Calculated properties

gamma-MoC (P-6m2), Hf substituting for Mo, 1 in 18 / HSE06 hybrid DFT / substitution energy 0.9 eV
open-framework silicon (Si24), substitutional Zn impurity (ZnSi) (site 1 of 3), 1 out of 60 / r2SCAN meta-GGA (remark: doubtful) / substitution energy 2.0 eV
trigonal VMoSe2Te2 (P3m1), W replacing Mo (W_Mo), 1 out of 4 / DFT (PBEsol) (remark: doubtful: it includes the strain energy of another functional's geometry) / substitution energy 0.5 eV
tetragonal Ti8N4O (P-4m2), Cl replacing N (ClN) (site 2 of 3), 1 out of 8 / PET-OMat-S (machine-learned potential) / substitution energy 4.0 eV